substitutional C on the Si sublattice at the B20 CoSi(001)/Ta-terminated WC-type TaN(0001) coincidence interface, one solute atom per 1.54 nm², with TaN strained -0.5% and -1.5% to fit a 8:21 surface-cell match at 0° rotation
functional: DFT-r2SCAN
remark: not checked against measurements; an idealized interface, with no sites tried inside the TaN; r2SCAN probably overstates its magnetism; may not be fully relaxed; the host has moments that may be an artifact; the interface was relaxed in a higher electronic state; the conductor would break within itself first
E_seg^FS, substitutional solute from bulk CoSi to the CoSi fracture surface (negative = bound): -1.46 eV